First-principles data

CdZn4Se4S (Imm2), (010) surface, ending in Se over Zn and CdS, from the bulk band edges by r²SCAN → ionization potential (IP) 6.03 eV
K3LiSi4 (Pnma), (101) surface, ending in 2 K over K, from the bulk band edges by r²SCAN → ionization potential (IP) 2.81 eV
MgZnSe₂(100) surface (P4̄m2, no. 115), terminated by MgSe over ZnSe, from the bulk band edges by r2SCAN+rVV10 → ionization potential (IP) 6.01 eV
BiTiNbO6 (P1), (001) surface, ending in half a plane of Bi over O and O, from the bulk band edges by r²SCAN → ionization potential (IP) 5.83 eV
CaCN2 (R-3m), (11-20) surface, ending in CaCN2 over CaCN2, from the bulk band edges by HSE → ionization potential (IP) 5.25 eV
SrGe2F6 (C2/m), (110) surface, ending in F over Ge, from the bulk band edges by HSE → ionization potential (IP) 6.86 eV
Cu₃GaAl₂Se₆(001) surface (C2, no. 5), terminated by CuAlSe₂ over CuAlSe₂ and CuAlSe₂, from the bulk band edges by r²SCAN → ionization potential (IP) 5.26 eV
Zn₄SeS₃(100) surface (P4̄3m, no. 215), terminated by a half-occupied layer of Zn over SeS, from the bulk band edges by HSE → ionization potential (IP) 6.13 eV
Ga₂GeTe(101) surface (I4̄2d, no. 122), terminated by a half-occupied layer of Te over Ga, from the bulk band edges by HSE → ionization potential (IP) 5.26 eV
NaY₃SiS₇(112̄0) surface (P6₃, no. 173), terminated by a half-occupied layer of Na₂Si₂S₂ over 2 S, from the bulk band edges by r²SCAN → ionization potential (IP) 5.92 eV
C₉H₉ClCuN₅(100) surface (P1̄, no. 2), terminated by H (out of CNH) over C (out of CH), 2 H (out of C₂H₃), C₂H (out of C₂H₃), H (out of CH), C, CN (out of CNH) and N, from the bulk band edges by HSE → ionization potential (IP) 5.68 eV
Zn₈Se₇S(100) surface (F4̄3m, no. 216), terminated by a half-occupied layer of Zn over 4 Se, from the bulk band edges by HSE → ionization potential (IP) 5.94 eV
CuO(101) surface (P4₂/mmc, no. 131), terminated by O over 2 Cu, from the bulk band edges by r²SCAN → ionization potential (IP) 5.47 eV [experiment: CuO (monoclinic, C2/c): ionisation energy = 5.42 eV]
24R-SiC(112̄0) surface (R3m, no. 160), terminated by SiC over SiC, from the bulk band edges by r²SCAN → ionization potential (IP) 6.14 eV [experiment: SiC (cubic, F-43m): ionisation energy = 7 eV (photoemission threshold)]
CuCo₄GaS₈(100) surface (F4̄3m, no. 216), terminated by a half-occupied layer of Cu over 2 S, from the bulk band edges by r²SCAN → ionization potential (IP) 5.66 eV
Ga₃AlSb₄(210) surface (P4̄3m, no. 215), terminated by Al (out of GaAl) over a half-occupied layer of Sb, a half-occupied layer of Ga and 2 Sb, from the bulk band edges by HSE → ionization potential (IP) 4.71 eV